Computed values

compound & space group & system & functional & remark & result \\
\hline
TaPtZn2 & P4mm & W substituting for Ta, 1 in 8 & BEEF-vdW & - & mean density of states in a window of roughly ±0.4 eV centred on EF 0.351 states/eV per atom \\
Sn3AlLa4 & Pmm2 & - & DFT-PBEsol & - & mean density of states in a window of roughly ±0.4 eV centred on EF 0.885 states/eV per atom \\
Au2Ag & I4/mmm & neutral O interstitial, 27-atom cell & optPBE-vdW & doubtful & mean density of states in a window of roughly ±0.4 eV centred on EF 0.242 states/eV per atom \\
Mg2Ge & P31m & neutral H_{i} center, 27-atom supercell & DFT-HSE06 & - & mean density of states in a window of roughly ±0.4 eV centred on EF 0.148 states/eV per atom \\
FeSi2 & P4/mmm & - & PBEsol+SOC & - & mean density of states in a window of roughly ±0.4 eV centred on EF 0.406 states/eV per atom \\
PtFe4Mo & F-43m & neutral Fe_{Pt} center, 24-atom supercell & DFT-r2SCAN & doubtful & mean density of states in a window of roughly ±0.4 eV centred on EF 0.751 states/eV per atom; degree of spin polarisation around EF -29.56 %; total spin magnetic moment of the cell 36.65 μB; largest on-site spin moment 3.103 μB \\
Cu4Ni4Ca3 & I-42m & Ag_{Cu} center, substitution level 1/12 & r2SCAN+rVV10 & - & mean density of states in a window of roughly ±0.4 eV centred on EF 0.645 states/eV per atom \\
Mo2Nb4ZrHfB8 & P2/m & - & DFT-r2SCAN & - & mean density of states in a window of roughly ±0.4 eV centred on EF 0.242 states/eV per atom; mixing enthalpy with respect to R-3m ZrNb2MoB4 and R-3m HfNb2MoB4 0.341 meV/atom \\
AlMn8Ti3 & P3m1 & - & DFT-r2SCAN & - & mean density of states in a window of roughly ±0.4 eV centred on EF 1.056 states/eV per atom \\
CoNi2AgAl4 & P4/mmm & neutral Ag vacancy, 32-atom cell & DFT-PBEsol & - & mean density of states in a window of roughly ±0.4 eV centred on EF 0.491 states/eV per atom; degree of spin polarisation around EF -5.25 %; largest on-site spin moment 0.385 μB \\
A15 BiNb3 & - & Sn_{Bi} center, substitution level 1/8 & BEEF-vdW & - & mean density of states in a window of roughly ±0.4 eV centred on EF 0.848 states/eV per atom \\
Zn6CoIr & Pmm2 & Mg_{Zn} center (site 1 of 4), substitution level 1/24 & HSE12s & doubtful: the cells may be in different spin or electronic states, so their differences needn't come from the stated change & mean density of states in a window of roughly ±0.4 eV centred on EF 0.310 states/eV per atom \\